First-principles data

We ran optB88-vdW//rev-vdW-DF2 on EtCpH adsorbed on Ru/Si-terminated CsCl-type RuSi(110) (EtCpH: 1-ethylcyclopentadiene) (remark: the same calculation in rev-vdW-DF2 missed its lab check on binding energies) and found that its harmonic free energy of adsorption at 10 Pa (200 °C) is 0.12 eV, its harmonic free energy of adsorption at 10 Pa (300 °C) is 0.42 eV and its harmonic free energy of adsorption at 10 Pa (400 °C) is 0.72 eV.
When SiH$_{2}$Cl$_{2}$(ads) on Cu(111) is calculated with optB88-vdW//rev-vdW-DF2 (remark: the same calculation in rev-vdW-DF2 missed its lab check on binding energies), the harmonic free energy of adsorption at 10 Pa (200 °C) is 0.82 eV, the harmonic free energy of adsorption at 10 Pa (300 °C) is 1.07 eV and the harmonic free energy of adsorption at 10 Pa (400 °C) is 1.31 eV.
When adsorbed SiH$_{3}$N(CH$_{3}$)$_{2}$ on the Si-terminated (011) facet of PtSi (axes chosen so that b < a < c) is calculated with r²SCAN+rVV10//rev-vdW-DF2 (remark: the same calculation in rev-vdW-DF2 missed its lab check on binding energies), the harmonic free energy of adsorption at 10 Pa (200 °C) is -0.21 eV, the harmonic free energy of adsorption at 10 Pa (300 °C) is 0.07 eV and the harmonic free energy of adsorption at 10 Pa (400 °C) is 0.34 eV.
We ran optB88-vdW//rev-vdW-DF2 on CH$_{3}$CH$_{2}$CH$_{3}$ adsorbed on the Al-terminated θ-CuAl$_{2}$(001) surface (remark: the same calculation in rev-vdW-DF2 missed its lab check on binding energies) and found that its harmonic free energy of adsorption at 10 Pa (200 °C) is 0.72 eV, its harmonic free energy of adsorption at 10 Pa (300 °C) is 0.93 eV and its harmonic free energy of adsorption at 10 Pa (400 °C) is 1.13 eV.
When SiH4 adsorbed on Si-terminated Mo3Si(110) is calculated with RPBE//rev-vdW-DF2 (remark: the same calculation in rev-vdW-DF2 missed its lab check on binding energies), the harmonic free energy of adsorption at 10 Pa (200 °C) is 0.36 eV, the harmonic free energy of adsorption at 10 Pa (300 °C) is 0.60 eV and the harmonic free energy of adsorption at 10 Pa (400 °C) is 0.85 eV.
When CoF$_{2}$(ads) on Co(0001) is calculated with optB88-vdW//rev-vdW-DF2 (remark: the same calculation in rev-vdW-DF2 missed its lab check on binding energies), the harmonic free energy of adsorption at 10 Pa (200 °C) is -1.48 eV, the harmonic free energy of adsorption at 10 Pa (300 °C) is -1.22 eV and the harmonic free energy of adsorption at 10 Pa (400 °C) is -0.97 eV.
We ran rev-vdW-DF2 on C$_{6}$H$_{6}$(ads) on Rh(111) (remark: this method missed its lab check on binding energies; some starts fell apart, so it may be short-lived) and found that its harmonic free energy of adsorption at 10 Pa (200 °C) is -1.11 eV, its harmonic free energy of adsorption at 10 Pa (300 °C) is -0.84 eV and its harmonic free energy of adsorption at 10 Pa (400 °C) is -0.57 eV.
When Al(Me-amd)(CH3)2 adsorbed on Ru(10-15) (Me-amd: N,N'-dimethylacetamidinate) is calculated with optB88-vdW//rev-vdW-DF2 (remark: the same calculation in rev-vdW-DF2 missed its lab check on binding energies; some starts fell apart, so it may be short-lived), the harmonic free energy of adsorption at 10 Pa (200 °C) is -1.27 eV, the harmonic free energy of adsorption at 10 Pa (300 °C) is -0.92 eV and the harmonic free energy of adsorption at 10 Pa (400 °C) is -0.57 eV.
We ran rev-vdW-DF2 on AlH3(N(CH3)3) adsorbed on Al-terminated Al3Ta(110) (remark: this method missed its lab check on binding energies) and found that its harmonic free energy of adsorption at 10 Pa (200 °C) is -0.25 eV, its harmonic free energy of adsorption at 10 Pa (300 °C) is 0.03 eV and its harmonic free energy of adsorption at 10 Pa (400 °C) is 0.30 eV.
When SiI$_{3}$N(C(CH$_{3}$)(NCH(CH$_{3}$)$_{2}$))(CH(CH$_{3}$)$_{2}$)(ad) on the (100) face of CoSi ending in a mixed Co–Si layer is calculated with rev-vdW-DF2 (remark: this method missed its lab check on binding energies; an adsorbate has partly split; a lower, chelated state may have been missed), the harmonic free energy of adsorption at 10 Pa (200 °C) is -1.03 eV, the harmonic free energy of adsorption at 10 Pa (300 °C) is -0.73 eV and the harmonic free energy of adsorption at 10 Pa (400 °C) is -0.43 eV.
We ran optB88-vdW//rev-vdW-DF2 on adsorbed SiF$_{3}$CH$_{3}$ on Si-terminated TaSi$_{2}$(10-12) (remark: the same calculation in rev-vdW-DF2 missed its lab check on binding energies) and found that its harmonic free energy of adsorption at 10 Pa (200 °C) is 0.73 eV, its harmonic free energy of adsorption at 10 Pa (300 °C) is 0.95 eV and its harmonic free energy of adsorption at 10 Pa (400 °C) is 1.16 eV.
When SiBr$_{2}$/TiSi(210) (Si termination, lattice parameters b < c < a) is calculated with r²SCAN+rVV10//rev-vdW-DF2 (remark: the same calculation in rev-vdW-DF2 missed its lab check on binding energies), the harmonic free energy of adsorption at 10 Pa (200 °C) is -1.51 eV, the harmonic free energy of adsorption at 10 Pa (300 °C) is -1.25 eV and the harmonic free energy of adsorption at 10 Pa (400 °C) is -0.99 eV.
We ran RPBE//rev-vdW-DF2 on SiH3F adsorbed on Si/Ti-terminated Ti5Si3(0001) (remark: the same calculation in rev-vdW-DF2 missed its lab check on binding energies; the program warned about an electronic state) and found that its harmonic free energy of adsorption at 10 Pa (200 °C) is -0.54 eV, its harmonic free energy of adsorption at 10 Pa (300 °C) is -0.28 eV and its harmonic free energy of adsorption at 10 Pa (400 °C) is -0.03 eV.
When SiCl$_{3}$F(ads) on hex. MoSi$_{2}$(10-11) (Si-term.) is calculated with r²SCAN+rVV10//rev-vdW-DF2 (remark: the same calculation in rev-vdW-DF2 missed its lab check on binding energies), the harmonic free energy of adsorption at 10 Pa (200 °C) is 0.79 eV, the harmonic free energy of adsorption at 10 Pa (300 °C) is 1.03 eV and the harmonic free energy of adsorption at 10 Pa (400 °C) is 1.26 eV.
When Cl adatom on Mo(111) is calculated with optB88-vdW//rev-vdW-DF2 (remark: the same calculation in rev-vdW-DF2 missed its lab check on binding energies), the harmonic free energy of adsorption at 10 Pa (200 °C) is -3.42 eV, the harmonic free energy of adsorption at 10 Pa (300 °C) is -3.23 eV and the harmonic free energy of adsorption at 10 Pa (400 °C) is -3.03 eV.
When AlHI$_{2}$* on Al/Ir-terminated IrAl(110) is calculated with RPBE//rev-vdW-DF2 (remark: the same calculation in rev-vdW-DF2 missed its lab check on binding energies; a bond is so stretched that an adsorbate may be little more than its pieces; some starts fell apart, so it may be short-lived), the harmonic free energy of adsorption at 10 Pa (200 °C) is -1.04 eV, the harmonic free energy of adsorption at 10 Pa (300 °C) is -0.78 eV and the harmonic free energy of adsorption at 10 Pa (400 °C) is -0.51 eV.
When the AlCl3 adsorbate on Ir(111) is calculated with optB88-vdW//rev-vdW-DF2 (remark: the same calculation in rev-vdW-DF2 missed its lab check on binding energies), the harmonic free energy of adsorption at 10 Pa (200 °C) is -0.76 eV, the harmonic free energy of adsorption at 10 Pa (300 °C) is -0.50 eV and the harmonic free energy of adsorption at 10 Pa (400 °C) is -0.25 eV.
We ran optB88-vdW//rev-vdW-DF2 on SiI4 adsorbed on Si-terminated tetragonal WSi2(112) (remark: the same calculation in rev-vdW-DF2 missed its lab check on binding energies; a pose with a barely broken bond is lower; some starts fell apart, so it may be short-lived) and found that its harmonic free energy of adsorption at 10 Pa (200 °C) is 0.39 eV, its harmonic free energy of adsorption at 10 Pa (300 °C) is 0.65 eV and its harmonic free energy of adsorption at 10 Pa (400 °C) is 0.91 eV.
We ran r²SCAN+rVV10//rev-vdW-DF2 on SiO* on Al/Co-terminated CoAl(110) (remark: the same calculation in rev-vdW-DF2 missed its lab check on binding energies; the slab's lower magnetic state isn't used) and found that its harmonic free energy of adsorption at 10 Pa (200 °C) is -2.00 eV, its harmonic free energy of adsorption at 10 Pa (300 °C) is -1.75 eV and its harmonic free energy of adsorption at 10 Pa (400 °C) is -1.51 eV.
When AlHBr2 adsorbed on W(110) is calculated with rev-vdW-DF2 (remark: this method missed its lab check on binding energies; some starts fell apart, so it may be short-lived), the harmonic free energy of adsorption at 10 Pa (200 °C) is -1.66 eV, the harmonic free energy of adsorption at 10 Pa (300 °C) is -1.40 eV and the harmonic free energy of adsorption at 10 Pa (400 °C) is -1.14 eV.
We ran r²SCAN+rVV10//rev-vdW-DF2 on PF3 adsorbed on Si-terminated IrSi(011) (axes b < a < c) (remark: the same calculation in rev-vdW-DF2 missed its lab check on binding energies) and found that its harmonic free energy of adsorption at 10 Pa (200 °C) is -0.41 eV, its harmonic free energy of adsorption at 10 Pa (300 °C) is -0.16 eV and its harmonic free energy of adsorption at 10 Pa (400 °C) is 0.09 eV.
When NH3 adsorbed on Al/Sc-terminated Al3Sc(111) is calculated with r²SCAN+rVV10//rev-vdW-DF2 (remark: the same calculation in rev-vdW-DF2 missed its lab check on binding energies), the harmonic free energy of adsorption at 10 Pa (200 °C) is -0.02 eV, the harmonic free energy of adsorption at 10 Pa (300 °C) is 0.19 eV and the harmonic free energy of adsorption at 10 Pa (400 °C) is 0.40 eV.
When Al(CH$_{3}$)Br$_{2}$ adsorbed on the Al-terminated (110) surface of γ-TiAl is calculated with r²SCAN+rVV10//rev-vdW-DF2 (remark: the same calculation in rev-vdW-DF2 missed its lab check on binding energies; some starts fell apart, so it may be short-lived; the slab's lower magnetic state isn't used), the harmonic free energy of adsorption at 10 Pa (200 °C) is -0.59 eV, the harmonic free energy of adsorption at 10 Pa (300 °C) is -0.32 eV and the harmonic free energy of adsorption at 10 Pa (400 °C) is -0.06 eV.
When adsorbed SiHCl$_{3}$ on Si-terminated Mo$_{5}$Si$_{3}$(110) is calculated with rev-vdW-DF2 (remark: this method missed its lab check on binding energies), the harmonic free energy of adsorption at 10 Pa (200 °C) is 0.79 eV, the harmonic free energy of adsorption at 10 Pa (300 °C) is 1.02 eV and the harmonic free energy of adsorption at 10 Pa (400 °C) is 1.25 eV.
We ran rev-vdW-DF2 on SiCl2 adsorbed on Ni-terminated δ-Ni2Si(100) (axes b < a < c) (remark: this method missed its lab check on binding energies) and found that its harmonic free energy of adsorption at 10 Pa (200 °C) is -1.38 eV, its harmonic free energy of adsorption at 10 Pa (300 °C) is -1.12 eV and its harmonic free energy of adsorption at 10 Pa (400 °C) is -0.86 eV.
When RhF5 adsorbed on Si-terminated MnP-type RhSi(011) (axes b < a < c) is calculated with rev-vdW-DF2 (remark: this method missed its lab check on binding energies), the harmonic free energy of adsorption at 10 Pa (200 °C) is -5.33 eV, the harmonic free energy of adsorption at 10 Pa (300 °C) is -5.04 eV and the harmonic free energy of adsorption at 10 Pa (400 °C) is -4.76 eV.
When TiF3 adsorbed on Si-terminated C49-TiSi2(021) (axes a < c < b) is calculated with rev-vdW-DF2 (remark: this method missed its lab check on binding energies; the surface itself rearranges), the harmonic free energy of adsorption at 10 Pa (200 °C) is -0.95 eV, the harmonic free energy of adsorption at 10 Pa (300 °C) is -0.67 eV and the harmonic free energy of adsorption at 10 Pa (400 °C) is -0.39 eV.
When H2 adsorbed on Mo/N-terminated β-Mo2N(001) is calculated with optB88-vdW//rev-vdW-DF2 (remark: the same calculation in rev-vdW-DF2 missed its lab check on binding energies), the harmonic free energy of adsorption at 10 Pa (200 °C) is 0.48 eV, the harmonic free energy of adsorption at 10 Pa (300 °C) is 0.69 eV and the harmonic free energy of adsorption at 10 Pa (400 °C) is 0.89 eV.
We ran optB88-vdW//rev-vdW-DF2 on adsorbed CH$_{3}$CHCH$_{2}$ on Si-terminated NiSi$_{2}$(111) (remark: the same calculation in rev-vdW-DF2 missed its lab check on binding energies) and found that its harmonic free energy of adsorption at 10 Pa (200 °C) is 0.26 eV, its harmonic free energy of adsorption at 10 Pa (300 °C) is 0.53 eV and its harmonic free energy of adsorption at 10 Pa (400 °C) is 0.81 eV.
We ran r²SCAN+rVV10//rev-vdW-DF2 on cyclo[CH2CH2CH2CHCH] adsorbed on Al/Ni-terminated NiAl(110) (remark: the same calculation in rev-vdW-DF2 missed its lab check on binding energies) and found that its harmonic free energy of adsorption at 10 Pa (200 °C) is 0.61 eV, its harmonic free energy of adsorption at 10 Pa (300 °C) is 0.85 eV and its harmonic free energy of adsorption at 10 Pa (400 °C) is 1.08 eV.
When adsorbed SiF$_{3}$CH$_{3}$ on Si-terminated CoSi$_{2}$(111) is calculated with optB88-vdW//rev-vdW-DF2 (remark: the same calculation in rev-vdW-DF2 missed its lab check on binding energies), the harmonic free energy of adsorption at 10 Pa (200 °C) is 0.77 eV, the harmonic free energy of adsorption at 10 Pa (300 °C) is 0.99 eV and the harmonic free energy of adsorption at 10 Pa (400 °C) is 1.21 eV.
When Ru(C6H6)(chd) adsorbed on Al-terminated RuAl(100) (chd: 1,3-cyclohexadiene) is calculated with rev-vdW-DF2 (remark: this method missed its lab check on binding energies), the harmonic free energy of adsorption at 10 Pa (200 °C) is 0.70 eV, the harmonic free energy of adsorption at 10 Pa (300 °C) is 0.97 eV and the harmonic free energy of adsorption at 10 Pa (400 °C) is 1.23 eV.